First-principles data

## Pb$_2$Ru$_2$Ti$_3$ [I4/mmm, #139]
DFT (r2SCAN) results
volume: 19.1 A^3/atom

## CaSi$_4$O$_9$ [P321, #150]
DFT (r2SCAN) results
E$_{form}$: -3.02 eV per atom